compound & symmetry & system & method & remark & result \\
\hline
Ti_S in free-standing monolayer 1T-HfS₂ & - & - & r²SCAN+rVV10+SOC & such values missed their lab check & transition level above valence band (+2/+1) 0.64 eV; transition level below conduction band (+2/+1) 0.93 eV; transition level relative to the vacuum level (+2/+1) -6.00 eV \\
amorphous In-Ga-Zn oxide (In:Ga:Zn = 3:1:1) & - & O atom (bonded to 3 In and 1 Zn; 2.83 Å from the defect) at interstitial H (charge -1; as a hydroxyl; nearest metals In at 2.3 Å, Zn at 2.3 Å, Zn at 2.6 Å, In at 2.7 Å and In at 2.8 Å) & HSE06 on r²SCAN geometries & such values missed their lab check; a learned potential made the glass; it may ionize in a larger cell; metals trap two of the electrons, and in HSE06 such forms are almost never as stable as charge +1 & quadrupole coupling C_Q of ¹⁷O 2.63 MHz \\
otherwise clean Si(001)-2×1 under −1.5% in-plane strain & - & reaction SiH3* → SiH2* + H* (decomposition of an adsorbed fragment; the group's H moves to a surface Si atom that is three or more bonds from its site, and its Si atom bonds to a surface Si atom that is two bonds from its site) at the two atoms of one dimer (Si-SiH3 and Si-H), 2.29 nm² cell & HSE06-D3(BJ)//r²SCAN+rVV10 & not checked against measurements; a bare dimer is flat rather than buckled in some state & reaction energy -0.57 eV; reaction energy (to the product, at the best site found) -0.88 eV \\
ordered Hf₀.₅Zr₀.₅O₂ & Pc & substitutional carbon on the oxygen site next to substitutional yttrium on the zirconium site, polar orthorhombic phase, Hf and Zr in alternate (001) planes, charge 0, spin 1/2, on the O site with 2 Hf and 1 Zr at a mean 2.11 Å, about C1 symmetry, nucleus: O with 2 Zr at 2.03 to 2.11 Å and 1 Hf at 2.24 Å, 2.75 Å from the atom with the most spin & DFT-HSE06 & this charge is never the stable one & isotropic ¹⁷O hyperfine coupling a -9.29 MHz; axial ¹⁷O hyperfine coupling b (A∥ = a + 2b) -3.38 MHz; quadrupole coupling eQVzz/h of ¹⁷O 1.45 MHz; field-gradient asymmetry η 0.62; net spin on the atom (in its Voronoi cell) 0.024 electrons; net s spin on the atom (in its PAW sphere) 0.001 electrons \\
InGaZnO4 & P2/m & Hf on In's site next to a vacancy of Ga, with its cations ordered, on the In site with 6 O neighbours at a mean 2.19 Å, net spin 1 μB at charge -1 and 0 μB at charge -2 & DD-r²SCAN & - & mass-weighted displacement ΔQ between the charge states (-1/-2) 3.88 amu^½ Å; largest displacement of an atom between the charge states (-1/-2) 0.20 Å \\
antimony volume diffusion in crystalline fcc rhodium & - & - & RPBE & the same calculation in r2SCAN missed its lab check & activation energy including any defect formation 3.11 eV \\
beta-Ga2O3 & C2/m & Mo on Ga's site, on the Ga site with 6 O neighbours at a mean 2.00 Å, net spin 1 μB at charge +2 and 2 μB at charge +1 & HISS & such values missed their lab check & relaxation energy (charge +2, from the geometry of charge +1) 1.09 eV; Huang Rhys factor (charge +2, from the geometry of charge +1) 22; effective phonon energy (charge +2, along the +2/+1 configuration coordinate) 44 meV; relaxation energy (charge +1, from the geometry of charge +2) 1.14 eV; Huang Rhys factor (charge +1, from the geometry of charge +2) 23; effective phonon energy (charge +1, along the +2/+1 configuration coordinate) 44 meV \\
zirconium orthosilicate (ZrSiO₄) & I4₁/amd & substitutional nitrogen on the oxygen site, charge +2, spin 1/2, about C1 symmetry, nucleus: Zr with 7 O at 2.02 to 2.45 Å and 1 N at 2.21 Å, 2.21 Å from the atom with the most spin & DD-PBE0 on HSE06 geometries & a lower, rearranged state exists & quadrupole coupling eQVzz/h of ⁹¹Zr -28.5 MHz; net spin on the atom (in its Voronoi cell) -0.008 electrons \\
tetragonal BaTiO3 & P4mm & Gd on Ba's site & DD-RSH-CAM & the perfect host is probably unstable at 0 K; this method missed its lab check; 4f levels left out & transition level above valence band (+1/0) 3.67 eV; transition level below conduction band (+1/0) 0.65 eV \\
α-cristobalite SiO₂(101) surface with 4.9 single silanol groups/nm² & - & reaction O-Pd(acac)* + HCOOH → O-Pd(O2CH)* + Hacac (co-reactant's ligand exchange; following O-H* + Pd(acac)2 → O-Pd(acac)* + Hacac; the grafted Pd is bonded to one O and one OH of the surface), 1.63 nm² cell & transition-state theory on HSE06-D3(BJ)//r²SCAN+rVV10 & r2SCAN+rVV10 missed its lab check on barriers; the products lie above the transition state & log10 of the rate constant of crossing the barrier in s⁻¹ (from the adsorbed state, 300 °C) 1.3; log10 of the rate constant of crossing the barrier in s⁻¹ (from the adsorbed state, 400 °C) 3.0 \\
amorphous HfO₂/monolayer WS₂ stack & - & O atom (bonded to 3 Hf at 2.11 to 2.18 Å; 2.3 Å from the defect's centre; 6.3 Å into the amorphous HfO2 from the other interface) at an O vacancy (charge +2; 6.2 Å into the amorphous HfO2 from the interface) in a stack & r²SCAN ΔSCF on HSE06+D3(BJ) geometries & atoms' shifts narrowly missed their lab check; one small model of the interface; includes a wider rearrangement of the stack & core-level O 1s binding-energy shift (relative to the mean line inside the amorphous HfO2 without the defect) -0.08 eV \\
rutile TiO2 & P42/mnm & Y on Ti's site, charge 0, spin 1/2, about C1 symmetry, nucleus: Y with 6 O at 2.15 to 2.20 Å, part of the defect, 3.52 Å from the atom with the most spin & DD-PBE0 on HSE06 geometries & - & net spin on the atom (in its Voronoi cell) 0.000 electrons \\
Cl-terminated (1̄11) surface of monoclinic HfO₂ with 9.2 Cl atoms per nm² & - & ligand transfer Cl* + CF3COOH → CF3COO* + HCl, which hands CF3COO to a top Hf atom (originally bonded to 4 O and 3 Cl), 1.31 nm² cell & r²SCAN+rVV10 & not checked against measurements; a far lower form of the product probably exists; includes the strain of a crowded layer; the product has a lower form & reaction energy (from the separated reactants to the separated products) 0.07 eV; desorption energy of the gaseous product 0.29 eV \\
amorphous GaZnO_x (Ga/Zn = 1/1) & - & O atom (of a hydroxyl; neighbours Ga at 1.93 Å (which has 5 O), Zn at 1.98 Å (4 O), Zn at 2.31 Å (5 O); H at 0.972 Å; 0.97 Å from the defect) at interstitial H (charge -1; as a hydroxyl; nearest metals Zn at 2.4 Å, Ga at 2.4 Å, Zn at 2.4 Å, Zn at 2.6 Å and Ga at 3.2 Å) & LAK on r²SCAN geometries & such values missed their lab check; a learned potential made the glass; metals trap two of the electrons; includes a lasting rearrangement of the glass & quadrupole coupling C_Q of ¹⁷O -6.90 MHz; field-gradient asymmetry η 0.26 \\
amorphous InZnO_x (In/Zn = 5/1) & - & O atom (bonded to 4 In; 2.77 Å from the defect) at interstitial H (charge -1; as H on metal; nearest metals In at 1.8 Å, In at 1.9 Å, In at 3.0 Å, In at 3.5 Å and Zn at 3.6 Å) & DFT-r2SCAN & such values missed their lab check; a learned potential made the glass; usually not the lowest form at this charge & quadrupole coupling C_Q of ¹⁷O 1.53 MHz; field-gradient asymmetry η 0.65 \\
amorphous InZnO_x (In/Zn = 2/1) & - & O atom (neighbours Zn at 1.91 Å (which has 5 O), Zn at 1.92 Å (4 O), In at 2.24 Å (4 O); 3.1 Å from the defect) at an O vacancy (charge 0; the missing O was bonded to 3 In; nearest metals In at 1.3 Å, In at 1.7 Å, In at 3.4 Å, Zn at 3.5 Å and In at 3.5 Å) & LAK ΔSCF on r²SCAN geometries & not checked against measurements; a learned potential made the glass; the structure isn't a minimum in HSE06; it may ionize in a larger cell; includes a lasting rearrangement of the glass & core-level O 1s binding-energy shift (relative to its element's mean in the defect-free film) -0.95 eV \\